Computed values

[vdW-DF3-opt2] NaSnTe (P-3m1): density = 3.98 g/cm³, energy above competing phases = 145 meV/atom, states at Fermi level = 0.12 per eV per atom
[r2SCAN meta-GGA] Li2PbSe2 (P-3m1): density = 5.50 g/cm³, energy above competing phases = 25 meV/atom, cohesive energy = 3.31 eV/atom
[r2SCAN meta-GGA] ThIr2BeB (I4mm): density = 13.91 g/cm³, energy above competing phases = 34 meV/atom, cohesive energy = 6.81 eV/atom, states at Fermi level = 0.29 per eV per atom
[r2SCAN+rVV10] titanium oxyfluoride (Cmcm): density = 3.68 g/cm³, cohesive energy = 5.93 eV/atom [observed: TiOF2 (cubic, Pm-3m): density 3.09 g/cm³ (X-ray diffraction)]
[r2SCAN meta-GGA] Li5InB3 (C2/m): density = 2.42 g/cm³, energy above competing phases = 46 meV/atom, cohesive energy = 3.43 eV/atom, states at Fermi level = 0.22 per eV per atom
[r2SCAN meta-GGA] Lu2CoBe2B6 (Cmmm): density = 7.78 g/cm³, energy above competing phases = 37 meV/atom, cohesive energy = 5.82 eV/atom, states at Fermi level = 0.21 per eV per atom
[r2SCAN meta-GGA] Rb3TaO4 (R3m): density = 4.72 g/cm³
[r2SCAN+rVV10] NaGeI3 (R3c): density = 4.27 g/cm³, cohesive energy = 2.64 eV/atom
[r2SCAN+rVV10] RbGaF4 (P4/mbm): density = 4.44 g/cm³, energy above competing phases = -13 meV/atom, cohesive energy = 4.30 eV/atom
[r2SCAN+rVV10] NHF6 (P3m1): density = 2.14 g/cm³, cohesive energy = 2.28 eV/atom
[r2SCAN+rVV10] ordered K0.5Na0.5LiCO3 (P-3): density = 2.23 g/cm³, energy above competing phases = 36 meV/atom, cohesive energy = 5.12 eV/atom
[r2SCAN meta-GGA] Tl3NbO4 (P63): density = 6.53 g/cm³, energy above competing phases = 23 meV/atom, cohesive energy = 4.71 eV/atom
[r2SCAN meta-GGA] B2 CaTl: density = 7.08 g/cm³, energy above competing phases = -66 meV/atom, cohesive energy = 2.61 eV/atom, states at Fermi level = 0.45 per eV per atom
[r2SCAN meta-GGA] Zr2TiGeO8 (Cmmm): density = 5.25 g/cm³, energy above competing phases = 123 meV/atom, cohesive energy = 6.60 eV/atom
[r2SCAN+rVV10] vacancy-ordered double perovskite cesium tellurium iodide: density = 4.81 g/cm³, energy above competing phases = -81 meV/atom, cohesive energy = 2.37 eV/atom [observed: density 4.7 g/cm³ (cubic)]
[r2SCAN meta-GGA] Yb2PbH2 (I4/mmm): density = 10.16 g/cm³, energy above competing phases = -79 meV/atom, cohesive energy = 3.07 eV/atom, states at Fermi level = 1.48 per eV per atom
[r2SCAN meta-GGA] KTlSn2O3 (Cm): density = 5.73 g/cm³, cohesive energy = 3.89 eV/atom
[r2SCAN+rVV10] InSeBr (Pmmn): density = 5.45 g/cm³, energy above competing phases = 35 meV/atom, cohesive energy = 3.09 eV/atom [observed: InSeBr (CdCl2 type, R-3m): density 5.11 g/cm³ (experimental density, not X-ray)]
[r2SCAN meta-GGA] Cs3AuPb4 (Pmmn): density = 6.46 g/cm³, energy above competing phases = -34 meV/atom, cohesive energy = 2.49 eV/atom
[r2SCAN meta-GGA] RbSrBiO3 (P-3m1): density = 5.89 g/cm³, energy above competing phases = -21 meV/atom, cohesive energy = 4.21 eV/atom
[r2SCAN meta-GGA] ZrIn3 (I4/mmm): density = 8.12 g/cm³, energy above competing phases = -14 meV/atom, cohesive energy = 3.55 eV/atom, states at Fermi level = 0.28 per eV per atom
[r2SCAN meta-GGA] ReRuP (Pnma): density = 13.33 g/cm³, energy above competing phases = 76 meV/atom, cohesive energy = 6.09 eV/atom, states at Fermi level = 0.18 per eV per atom
[r2SCAN meta-GGA] barium carbonate (R3m): density = 4.38 g/cm³, energy above competing phases = 21 meV/atom, cohesive energy = 6.06 eV/atom [observed: BaCO3 (Pnma): density 4.29 g/cm³ (293 K)]
[r2SCAN+rVV10] La2Ge2Br (I41/amd): density = 5.83 g/cm³, energy above competing phases = 44 meV/atom, cohesive energy = 4.91 eV/atom, states at Fermi level = 0.30 per eV per atom
[r2SCAN+rVV10] LaTeCl (P4/nmm): density = 5.89 g/cm³, energy above competing phases = -40 meV/atom, cohesive energy = 5.05 eV/atom
[r2SCAN meta-GGA] ordered K0.5Na0.5IO3 (P21/c): density = 4.03 g/cm³, energy above competing phases = 23 meV/atom, cohesive energy = 3.10 eV/atom
[DFT (PBE)] YbNiZn (P-62m): density = 9.24 g/cm³, energy above competing phases = 17 meV/atom, cohesive energy = 2.87 eV/atom, states at Fermi level = 0.66 per eV per atom
[r2SCAN+rVV10] LiInGeTe4 (I-4): density = 5.18 g/cm³, cohesive energy = 3.06 eV/atom
[r2SCAN meta-GGA] SmMgCuAs2 (P3m1): density = 5.88 g/cm³, energy above competing phases = 37 meV/atom
[r2SCAN meta-GGA] Cs3Nb(O2)4 (I-42m): density = 4.49 g/cm³, energy above competing phases = 76 meV/atom, cohesive energy = 4.14 eV/atom
[r2SCAN meta-GGA] LiIrPtAl (R3m): density = 13.50 g/cm³, energy above competing phases = 66 meV/atom, cohesive energy = 5.30 eV/atom, states at Fermi level = 0.25 per eV per atom
[r2SCAN meta-GGA] Co2AlGe2 (P-3m1): density = 7.28 g/cm³, energy above competing phases = 82 meV/atom, cohesive energy = 4.34 eV/atom, states at Fermi level = 0.34 per eV per atom